We ran optB88-vdW on In2CdF4 (I4/mmm) and found that its softest optical mode frequency at q = 0 (negative if unstable) is 57.29 cm⁻¹.
We ran r2SCAN on BiLi2CsBr6 (R-3) and found that its cell volume per atom is 37.4 Å3/atom.
When ilmenite-type NiMnO3 is calculated with r2SCAN+SOC, the net magnetization is 0.20 μ_B/atom. Measurements on NiMnO3 (R-3) find a saturation moment per atom of 0.088 μB (298 K, room temperature, not ground state).
When NiIrMo2 (Pmm2) is calculated with PBEsol, the electron-phonon resistivity at 300 K is 15.3 μΩ cm.
We ran HSE06 on RhMo2Ti3 (P4/mmm) and found that its calculated band gap is 0.00 eV.
We ran r2SCAN on Ta2VTiO8 (Imm2) and found that its cell volume per atom is 11.2 Å3/atom.
When Ni2AuW (I-4m2) is calculated with HSE06, the cell volume per atom is 13.2 Å3/atom.
When ordered Sc0.5Al0.5N (Pmc2_1) (-0.75% uniaxial strain parallel to [010]) is calculated with TM, the cell volume per atom is 12.0 Å3/atom.